| Formula | Space group | Theory | Formation energy [eV/atom] |
|---|---|---|---|
| Mo3Pt | P2/m | RPA@r²SCAN | -0.03 |
| Mg3AgAl3Ge2 | P-62m | PET-MAD-S 1.6 (machine-learned potential) | -0.16 |